Simulation summary

When As on Ga's site next to Sn on Ga's site in zinc-blende GaAs (F-43m) (charge 0, spin 1/2, about Cs symmetry, nucleus: As with 3 Ga at 2.43 to 2.45 Å and 1 As at 2.51 Å, 2.51 Å from the atom with the most spin, mean of 2 alike) is calculated with HSE06, the arsenic-75 quadrupolar coupling constant CQ is 48.0 MHz, the EFG asymmetry parameter η is 0.15, the Voronoi spin population of the atom is 0.104 electrons, the s-orbital spin population in the atom's PAW sphere is 0.005 electrons, the site-projected net spin of p character (PAW sphere) is 0.047 electrons and the atomic d spin population ρd (PAW sphere) is 0.001 electrons.

When As_O in bixbyite In₂O₃ (Ia-3, cubic) (charge +2, spin 1/2, about C1 symmetry, nucleus: As with 1 O at 1.79 Å and 3 In at 2.43 to 2.76 Å, part of the defect and with the most spin) is calculated with r²SCAN on HSE06 geometries (remark: this charge is never the stable one), the arsenic-75 quadrupolar coupling constant CQ is -295 MHz and the Voronoi spin population of the atom is 0.563 electrons.